Calculated properties

r2SCAN predicts that CsNi4Sb2 [R-3m] has a net spin moment of 0.0 μB per atom.
r2SCAN gives a (0 1 0) slab of orthorhombic SrMg₅Sn₂ [Immm] a surface formation energy of 0.6 J/m².
r2SCAN, from the optical spectrum gives orthorhombic Dy₃Al₄ [Immm] a Drude plasma energy ħω_p of 3.84 eV.
r2SCAN predicts that Pt2CuSi4 [R-3m] has a net spin moment of 0.0 μB per atom.